Computed values

With HSE06 hybrid DFT, we obtain for a Li atom occupying a Ge lattice site (site 2 of 4) in Sn3Ge4S3Se4 (space group Cm) (1/12 substitution) (remark: doubtful: it includes the strain energy of another functional's geometry) a substitution energy of -2.1 eV.
With PET-OMAD-S (machine-learned potential), we obtain for a Se atom occupying a Te lattice site (site 2 of 2) in In4SbTe3 (space group I4/mmm) (1/12 substitution) a substitution energy of -0.3 eV.
Calculations on a Cl atom occupying a Se lattice site (site 2 of 4) in Zn7S3Se4 (space group R3m) (1/12 substitution) with HSE06 hybrid DFT (remark: doubtful: it includes the strain energy of another functional's geometry) yield a substitution energy of 1.8 eV.
With vdW-DF2, we obtain for a Cd atom occupying a Zn lattice site (site 2 of 2) in Zr4NiZn3 (space group P4/mmm) (1/12 substitution) (remark: doubtful: it includes the strain energy of another functional's geometry) a substitution energy of 0.8 eV.
Calculations on a Cu atom occupying a Sn lattice site in Sr3Sn2O7 (space group Cmcm) (1/4 substitution) with DFT (PBEsol) (remark: doubtful: the cell's symmetry or starting geometry may have kept it from a lower structure) yield a substitution energy of 5.3 eV.
With SCAN+rVV10, we obtain for Mg substituting for In (site 3 of 4) in In3AsSb2 (space group P-4m2) (1 in 12) (remark: doubtful: it includes the strain energy of another functional's geometry) a substitution energy of -0.1 eV.
With DFT (PBEsol), we obtain for a Sr atom occupying a K lattice site (6-fold site) in K4PtP2 (space group R-3m) (1/16 substitution) a substitution energy of -1.3 eV.
Calculations on a Sn atom occupying an As lattice site in In2GaP2As (space group P-3m1) (1/4 substitution) with DFT (PBEsol) (remark: doubtful) yield a substitution energy of 0.2 eV.